crystal	space group	theory	result
V₆MoCr₅	Cmmm, No. 65	r²SCAN	minimum vanadium–chromium bond distance d_min 2.53 Å; minimum vanadium–molybdenum bond distance d_min 2.58 Å
Cr₂Rh₃Pt₄	C2/m, No. 12	r²SCAN	minimum chromium–rhodium bond distance d_min 2.64 Å; minimum rhodium–platinum bond distance d_min 2.70 Å; closest Pt–Pt contact distance 2.71 Å
La2PdCu3Al4	P-4m2	r²SCAN	minimum copper–aluminum bond distance d_min 2.50 Å; minimum palladium–aluminum bond distance d_min 2.50 Å; minimum lanthanum–copper bond distance d_min 3.28 Å
MgIrP	P2₁/c, No. 14	r²SCAN	minimum iridium–phosphorus bond distance d_min 2.28 Å; minimum magnesium–iridium bond distance d_min 2.77 Å